DFT-PBEsol run on KLaTi2O6 [Amm2], uniaxially strained by -1% along [100] finished: energy relative to the unstrained cell = 1.069 meV/atom, uniaxial stress, positive in tension = -2.777 GPa
PET-OMat-S (machine-learned potential) run on Si8C3Ge5 [Cm], +2.4% biaxial strain in the (001) plane, other dimensions held finished: energy relative to the unstrained cell = 14.05 meV/atom, mean in-plane stress, positive in tension = 5.184 GPa
SevenNet-0+D3(BJ) (machine-learned potential) run on ScGaAlInO6 [R3], uniaxially strained by +1.5% along [0001] finished: energy relative to the unstrained cell = 1.558 meV/atom, uniaxial stress, positive in tension = 3.082 GPa
DFT-PBE run on CdZn2S3 [P3m1], (0001)-plane biaxial strain: -2.4% finished: energy relative to the unstrained cell = 10.35 meV/atom, mean in-plane stress, positive in tension = -3.022 GPa
Stillinger-Weber (force field) run on HgZnS2 [Cm], -1.5% uniaxial strain along [010] finished: energy relative to the unstrained cell = 1.288 meV/atom, uniaxial stress, positive in tension = -1.184 GPa
SevenNet-0 (machine-learned potential) run on Ga2Al2SnO8 [C2/m], (001)-plane biaxial strain: +2% finished: energy relative to the unstrained cell = 8.092 meV/atom, mean in-plane stress, positive in tension = 5.667 GPa
DFT-PBEsol run on vacancy-ordered double perovskite cesium platinum iodide, (001)-plane biaxial strain: +2.4%, cell clamped out of plane finished: energy relative to the unstrained cell = 3.014 meV/atom, mean in-plane stress, positive in tension = 0.477 GPa
SevenNet-0 (machine-learned potential) run on BaSr2Ti3O9 [P-3m1], +1% biaxial strain in the (0001) plane, other dimensions held finished: energy relative to the unstrained cell = 3.043 meV/atom, mean in-plane stress, positive in tension = 3.801 GPa
DFT-PBEsol run on In2AlP2Sb [Imm2], uniaxially strained by +1% along [001] finished: energy relative to the unstrained cell = 0.456 meV/atom, uniaxial stress, positive in tension = 0.562 GPa
DFT-PBE run on HfSnSe2S2, 2D slab, uniaxial strain εyy = +1.6%, y in-plane and ⊥ shortest lattice vector finished: energy relative to the unstrained cell = 1.320 meV/atom, uniaxial stress, positive in tension = 0.631 N/m
PBE+D3(BJ) run on Hf2TiSe4Te2 [P3m1], (0001)-plane biaxial strain: +2.4%, cell clamped out of plane finished: energy relative to the unstrained cell = 8.818 meV/atom, mean in-plane stress, positive in tension = 2.458 GPa
DFT-PBE run on KSbSe2 [P2/c], -4.5% biaxial strain in the (100) plane, other dimensions held finished: energy relative to the unstrained cell = 18.05 meV/atom, mean in-plane stress, positive in tension = -2.041 GPa
DFT-r2SCAN run on Pb4S3Se [R-3m], -4.5% biaxial strain in the (0001) plane finished: energy relative to the unstrained cell = 30.07 meV/atom, mean in-plane stress, positive in tension = -4.050 GPa
DFT-PBE run on Mg3ZnO4 [Cmmm], -0.8% uniaxial strain along [010] finished: energy relative to the unstrained cell = 0.402 meV/atom, uniaxial stress, positive in tension = -1.527 GPa
MACE-MPA-0 (machine-learned potential) run on NbWCo4 [F-43m], uniaxially strained by -0.75% along [110] finished: energy relative to the unstrained cell = 0.512 meV/atom, uniaxial stress, positive in tension = -1.778 GPa
r²SCAN+rVV10 run on Sn2PtS5Se [P3m1], uniaxially strained by +1% along [0001] (remark: doubtful: it includes the strain energy of another functional's geometry) finished: energy relative to the unstrained cell = -1.806 meV/atom